Simulation summary

With DFT (r2SCAN), we obtain for F on O's site next to N on O's site in HfO2 [Pca21] (charge +2, at a 3-fold site of O, C1 symmetry, atom: the defect's N, with 1 O and 3 Hf as neighbours) a single-atom (Einstein) wavenumber (stiffest axis, with all other atoms held) of 698 cm-1, a single-atom (Einstein) wavenumber (middle axis, with all other atoms held) of 516 cm-1 and a single-atom (Einstein) wavenumber (softest axis, with all other atoms held) of 433 cm-1. Calculations on a carbon dopant on an oxygen site complexed with a carbon dopant on an aluminum site (CO–CAl) in α-Al₂O₃ [R3̄c] (charge -1, C1 symmetry, atom: one of the defect's two C, with 1 C and 2 O as neighbours) with DFT (r2SCAN) yield a single-atom (Einstein) wavenumber (stiffest axis, with all other atoms held) of 1221 cm-1, a single-atom (Einstein) wavenumber (middle axis, with all other atoms held) of 763 cm-1 and a single-atom (Einstein) wavenumber (softest axis, with all other atoms held) of 671 cm-1. Calculations on O on C's site in 4H-SiC [P63mc] (4H polytype, charge 0, Cs symmetry, atom: the defect's O, with 2 Si as neighbours) with RPBE at r2SCAN's lattice yield a single-atom (Einstein) wavenumber (stiffest axis, with all other atoms held) of 729 cm-1. With DFT (r2SCAN), we obtain for a silicon dopant on an indium site complexed with a nitrogen dopant on an oxygen site (SiIn–NO) in bixbyite In₂O₃ [Ia3̄] (charge +3, C1 symmetry, atom: the defect's Si, with 4 O and 1 N as neighbours) a single-atom (Einstein) wavenumber (stiffest axis, with all other atoms held) of 586 cm-1, a single-atom (Einstein) wavenumber (middle axis, with all other atoms held) of 582 cm-1 and a single-atom (Einstein) wavenumber (softest axis, with all other atoms held) of 392 cm-1. Calculations on N on O's site in monoclinic ZrO2 [P21/c] (charge +4, at a 3-fold site of O, C1 symmetry, atom: the defect's N, with 2 O and 2 Zr as neighbours) with DFT (r2SCAN) yield a single-atom (Einstein) wavenumber (stiffest axis, with all other atoms held) of 914 cm-1, a single-atom (Einstein) wavenumber (middle axis, with all other atoms held) of 752 cm-1 and a single-atom (Einstein) wavenumber (softest axis, with all other atoms held) of 305 cm-1. With DFT (r2SCAN), we obtain for sodium in an interstitial position complexed with a carbon dopant on an oxygen site (Naᵢ–C_O) in α-quartz SiO₂ (charge -1, C1 symmetry, atom: the defect's C, with 3 Si as neighbours) a single-atom (Einstein) wavenumber (stiffest axis, with all other atoms held) of 1045 cm-1, a single-atom (Einstein) wavenumber (middle axis, with all other atoms held) of 966 cm-1 and a single-atom (Einstein) wavenumber (softest axis, with all other atoms held) of 396 cm-1. With PBEsol at r2SCAN's lattice, we obtain for oxygen in an interstitial position complexed with an oxygen dopant on a nitrogen site (Oᵢ–O_N) in β-Si₃N₄ [P6₃/m] (charge 0, Cs symmetry, atom: the defect's O with the longer distance to its nearest Si, with 2 Si as neighbours) a single-atom (Einstein) wavenumber (stiffest axis, with all other atoms held) of 848 cm-1. With DFT (r2SCAN), we obtain for a fluorine dopant on an oxygen site (FO) in Si₂N₂O [Cmc2₁] (charge -1, C1 symmetry, atom: the defect's F, with 1 Si as neighbours) a single-atom (Einstein) wavenumber (stiffest axis, with all other atoms held) of 459 cm-1, a single-atom (Einstein) wavenumber (middle axis, with all other atoms held) of 281 cm-1 and a single-atom (Einstein) wavenumber (softest axis, with all other atoms held) of 208 cm-1. With DFT (r2SCAN), we obtain for interstitial N in wurtzite GaN [P63mc] (charge -1, Cs symmetry, atom: the defect's N, with 1 N and 3 Ga as neighbours) a single-atom (Einstein) wavenumber (stiffest axis, with all other atoms held) of 814 cm-1, a single-atom (Einstein) wavenumber (middle axis, with all other atoms held) of 782 cm-1 and a single-atom (Einstein) wavenumber (softest axis, with all other atoms held) of 402 cm-1. With RPBE at r2SCAN's lattice, we obtain for a vacancy on the oxygen sublattice complexed with a fluorine dopant on an oxygen site (VO–FO) in B4 ZnO (charge +1, Cs symmetry, atom: the defect's F, with 4 Zn as neighbours) a single-atom (Einstein) wavenumber (stiffest axis, with all other atoms held) of 268 cm-1. With DFT (r2SCAN), we obtain for N on C's site next to S on C's site in C [Fd-3m] (charge +1, C3v symmetry, atom: the defect's N, with 3 C as neighbours) a single-atom (Einstein) wavenumber (stiffest axis, with all other atoms held) of 1022 cm-1, a single-atom (Einstein) wavenumber (middle axis, with all other atoms held) of 1003 cm-1 and a single-atom (Einstein) wavenumber (softest axis, with all other atoms held) of 762 cm-1. With DFT (r2SCAN), we obtain for a vacancy on the oxygen sublattice complexed with a nitrogen dopant on an oxygen site (VO–NO) in InGaZnO₄ [P2/m] (Ga and Zn ordered in rows, charge +1, Cs symmetry, atom: the defect's N, with 2 Ga and 2 Zn as neighbours) a single-atom (Einstein) wavenumber (stiffest axis, with all other atoms held) of 762 cm-1, a single-atom (Einstein) wavenumber (middle axis, with all other atoms held) of 517 cm-1 and a single-atom (Einstein) wavenumber (softest axis, with all other atoms held) of 511 cm-1. With DFT (r2SCAN), we obtain for chlorine in an interstitial position complexed with substitutional carbon (Clᵢ–C_Si) in c-Si (charge +1, C1 symmetry, atom: the defect's C, with 4 Si as neighbours) a single-atom (Einstein) wavenumber (stiffest axis, with all other atoms held) of 612 cm-1, a single-atom (Einstein) wavenumber (middle axis, with all other atoms held) of 546 cm-1 and a single-atom (Einstein) wavenumber (softest axis, with all other atoms held) of 534 cm-1. With DFT (r2SCAN), we obtain for a vacancy of Hf next to interstitial H in HfSiO4 [I41/amd] (charge -1, C1 symmetry, atom: the defect's O, with 1 O, 1 Si and 1 Hf as neighbours) (remark: further local modes may be missing) a single-atom (Einstein) wavenumber (stiffest axis, with all other atoms held) of 693 cm-1, a single-atom (Einstein) wavenumber (middle axis, with all other atoms held) of 610 cm-1 and a single-atom (Einstein) wavenumber (softest axis, with all other atoms held) of 323 cm-1. With DFT (r2SCAN), we obtain for hydrogen in an interstitial position complexed with substitutional silicon (Hᵢ–Si_Ge) in diamond-cubic Ge (at the measured lattice, charge -1, C3v symmetry, atom: the defect's Si, with 1 H and 4 Ge as neighbours) (remark: the cell may be too small) a single-atom (Einstein) wavenumber (stiffest axis, with all other atoms held) of 384 cm-1, a single-atom (Einstein) wavenumber (middle axis, with all other atoms held) of 384 cm-1 and a single-atom (Einstein) wavenumber (softest axis, with all other atoms held) of 325 cm-1. Calculations on interstitial H next to interstitial H in MgO [Fm-3m] (charge 0, C3v symmetry, atom: the other of the defect's two H, with 1 H and 3 Mg as neighbours) with DFT (r2SCAN) (remark: the structure may be metastable in r2SCAN; the structure changed as it relaxed) yield a single-atom (Einstein) wavenumber (stiffest axis, with all other atoms held) of 2136 cm-1, a single-atom (Einstein) wavenumber (middle axis, with all other atoms held) of 1515 cm-1 and a single-atom (Einstein) wavenumber (softest axis, with all other atoms held) of 1511 cm-1. Calculations on a nitrogen dopant on an oxygen site complexed with a nitrogen dopant on an oxygen site (NO–NO) in cuprite Cu₂O (charge -1, D2d symmetry, atom: the other of the defect's two N, with 4 Cu as neighbours) with DFT (r2SCAN) (remark: a nearby empty level may soften the modes too much) yield a single-atom (Einstein) wavenumber (stiffest axis, with all other atoms held) of 651 cm-1, a single-atom (Einstein) wavenumber (middle axis, with all other atoms held) of 648 cm-1 and a single-atom (Einstein) wavenumber (softest axis, with all other atoms held) of 627 cm-1. Calculations on hydrogen in an interstitial position complexed with a vacancy on the oxygen sublattice (Hᵢ–V_O) in ZrSiO₄ [I4₁/amd] (charge -1, C1 symmetry, atom: the defect's H, with 2 Zr, 3 O and 1 Si as neighbours) with DFT (r2SCAN) yield a single-atom (Einstein) wavenumber (stiffest axis, with all other atoms held) of 1469 cm-1, a single-atom (Einstein) wavenumber (middle axis, with all other atoms held) of 1050 cm-1 and a single-atom (Einstein) wavenumber (softest axis, with all other atoms held) of 904 cm-1. Calculations on a carbon dopant on a boron site complexed with a carbon dopant on a boron site (CB–CB) in BN [F4̄3m] (charge +1, Cs symmetry, atom: the defect's C with the longer distance to its nearest N, with 3 N as neighbours) with HSE06 at r2SCAN's lattice yield a single-atom (Einstein) wavenumber (stiffest axis, with all other atoms held) of 1038 cm-1.